| compound | system | functional | remark | energy relative to AbA BcA stacking [meV per unit cell] | interlayer spacing between the facing atomic planes [Å] | electrostatic potential step (vacuum above minus below) [mV] |
|---|---|---|---|---|---|---|
| parallel bilayer of SnS2 on H-MoTe2 midway between AbA BcA and AbA CaB stacking | atomic planes listed from the bottom, A/B/C for anions, layers strained to share one in-plane unit cell | r2SCAN+rVV10 | not checked against measurements; rough, as the gap is nearly or fully closed | 27.49 | 3.439 | -69.9 |